Simulation summary

LaPdGa2Al4 [P4/mmm]; PET-MAD-S 1.6 (machine-learned potential); bulk elastic modulus: 85 GPa
Pb2Zn3S2Se3 [R3m]; DFT (PBEsol); atomic volume: 25.9 Å³ per atom
HgZn4SSe4 [R3m], +1% biaxial strain in the (10-10) plane; hybrid DFT (HSE06); length of lattice vector c: 50.49 Å; theoretical density: 5.620 g/cm^3; mean nearest-neighbor separation: 2.462 Å; shortest Se–neighbor distance in the first coordination shell: 2.472 Å; longest Se–X distance (X = first-shell neighbor): 2.642 Å; (10-10) out-of-plane strain: -0.858 %
CaGaSi [Imma, orthorhombic]; DFT (r2SCAN); N(E) within ~0.2 eV of E_F: 0.319 states/eV per atom; Drude plasma energy ħω_p averaged over directions: 5.793 eV; direction-averaged resistivity scaling figure of merit (ρ_0λ): 14.04 10⁻¹⁶ Ω m²
Rh4Bi4SeS3 [R3]; DFT (PBEsol); bulk elastic modulus: 127 GPa
Br₂NbO [C2, monoclinic]; vdW-DF3-opt2; atomic volume: 22.8 Å³ per atom
Ba₃O₆W [R-3, rhombohedral]; DFT (PBEsol); ε(0): 17.2
orthorhombic LaO₄Ta, +3% isotropic strain within the (100) plane; HSE06+BSE (remark: doubtful); binding energy E_b of the lowest-energy direct exciton: 0.475 eV; lowest bright exciton energy: 4.920 eV; refractive index n at 589 nm with electron-hole interaction: 2.208
BaF₄Ge [Amm2, orthorhombic]; DFT (r2SCAN); calculated minimum direct band gap: 5.163 eV
ordered SnSe₀.₇₅Te₀.₂₅ [R-3m, rhombohedral], -0.75% isotropic strain within the (0001) plane; HISS; calculated VBM–CBM gap: 0.00 eV
AgCu₃Sr₂Te₄ [C222, orthorhombic]; hybrid DFT (HSE06); calculated VBM–CBM gap: 1.24 eV
Si7Ge9 [P3m1]; HISS+SOC; calculated VBM–CBM gap: 0.92 eV
Mn₄ScTi [F-43m, cubic]; PET-OMat-S (machine-learned potential) (remark: without LO-TO splitting); highest optical phonon frequency at Γ: 346 cm-1
α-O₇V₂Zn₂ [C2/c, monoclinic], -0.5% [001] uniaxial strain; DFT (r2SCAN); E(ε) − E(0): 0.120 meV/atom; uniaxial tensile stress (negative in compression): -0.582 GPa
AgAlCuGaTe₄ [I-4, tetragonal]; DFT (LDA); atomic volume: 27.9 Å³ per atom
delafossite AgInO₂, -1% [11-20] uniaxial strain; SOGGA; E(ε) − E(0): 0.704 meV/atom; uniaxial tensile stress (negative in compression): -1.323 GPa